Crystal & Case & Functional & Remark & Result \\
\hline
reaction Ru(cyclo[C(C(CH3)2)CHCHC(CH3)CHCH])(tmm)* → Ru(tmm)* + cyclo[C(C(CH3)2)CHCHC(CH3)CHCH]* on Ru(0001) & tmm: trimethylenemethane & harmonic transition-state theory on optB88-vdW//rev-vdW-DF2 & the same calculation in rev-vdW-DF2 missed its lab check on barriers; an adsorbate's ring lies on the surface, and has nearly left its metal & base-10 logarithm of the forward reaction rate constant in s⁻¹ at 200 °C 4.0; base-10 logarithm of the forward reaction rate constant in s⁻¹ at 300 °C 5.4; base-10 logarithm of the forward reaction rate constant in s⁻¹ at 400 °C 6.4 \\
reaction Ir(acac)(CO)2* + O* → Ir(CO)2* + CH3C(O)2CHC(CH3)O* on Ir(111) precovered with 5.0 O per nm² & 1.61 nm² cell, acac: acetylacetonate & harmonic transition-state theory on RPBE//rev-vdW-DF2 & the barrier may be too high, as the path starts above the reactants' lowest state; only an estimate, as no saddle converged; may be too fast, as any rise to the separated fragments isn't counted & log10 of the forward rate constant in s⁻¹ at 200 °C, per site at unit coverages -8.8; log10 of the forward rate constant in s⁻¹ at 300 °C, per site at unit coverages -4.9; log10 of the forward rate constant in s⁻¹ at 400 °C, per site at unit coverages -2.1 \\
TiF$_2$* + H* → TiF* + HF* over Si/Ti-terminated C54-TiSi$_2$(131), axes labelled so that a < b < c & - & harmonic transition-state theory on rev-vdW-DF2 & this method missed its lab check on barriers & log10 of the forward rate constant in s⁻¹ at 200 °C, per site at unit coverages -15.6; log10 of the forward rate constant in s⁻¹ at 300 °C, per site at unit coverages -10.5; log10 of the forward rate constant in s⁻¹ at 400 °C, per site at unit coverages -6.9; lg(k$_{rev}$/s⁻¹) at 300 °C, site-normalised, unit coverages 10.0 \\
dissociation of adsorbed cyclo[CCCHCHCHCH] into cyclo[CCCCHCHCH]* and H* on Rh(100) & - & harmonic transition-state theory on r2SCAN+rVV10//rev-vdW-DF2 & the same calculation in rev-vdW-DF2 missed its lab check on barriers & base-10 logarithm of the forward reaction rate constant in s⁻¹ at 200 °C -2.1; base-10 logarithm of the forward reaction rate constant in s⁻¹ at 300 °C 0.6; base-10 logarithm of the forward reaction rate constant in s⁻¹ at 400 °C 2.6; lg(k$_{rev}$/s⁻¹) at 300 °C, site-normalised, unit coverages 9.0 \\